DFT results

dimerized Si(100) (2×1) with a single Br chemisorbed on every dimer atom, one impact of a neutral 15 eV Ar atom, incident along the normal, aimed at a point 0.1 Å from the middle of the widest gap between the top atoms, on a line that passes 1.90 Å from Si 1.2 Å below the top and 0.15 Å from Si 2.5 Å below the top, slab at 0 K, at the moment of the greatest force on the projectile by RPBE on r2SCAN geometries (remark: not checked against measurements; one trajectory, not a mean) → potential energy V (zero for the slab at rest with the projectile far away) 9.61 eV
clean (100)-oriented tungsten surface, one impact of a neutral 8 eV He atom, incident along the normal, on a line that passes 1.18 Å from W at the top and 1.37 Å from W 1.5 Å below the top, slab at 0 K, at the moment of the greatest force on the projectile by DFT-r2SCAN (remark: not checked against measurements; one trajectory, not a mean) → potential energy V (zero for the slab at rest with the projectile far away) 6.56 eV
clean (111)-oriented platinum surface, one impact of a neutral 4 eV Xe atom, incident at 45° from the normal, on a line that passes 0.88 Å from Pt at the top and 1.29 Å from Pt at the top, slab at 0 K, at the moment of the greatest force on the projectile by r2SCAN+rVV10 on r2SCAN geometries (remark: not checked against measurements; one trajectory, not a mean) → potential energy V (zero for the slab at rest with the projectile far away) 1.57 eV